Crystal & System & Method & Remark & C_Q (e²qQ/h) of ⁷¹Ga [MHz] & ηQ \\
\hline
non-crystalline InGaZnO4 formed by cooling at 270 kelvin per picosecond & Ga atom (bonded to 4 O; 3.48 Å from the defect) at interstitial H (charge -1; as a hydroxyl; nearest metals Ga at 2.2 Å, In at 2.6 Å, In at 2.6 Å, Zn at 2.9 Å and In at 3.4 Å) & r2SCAN & such values missed their lab check; a learned potential made the glass; it may ionize in a larger cell; metals trap two of the electrons, and in HSE06 such forms are almost never as stable as charge +1 & -9.2 & 0.83 \\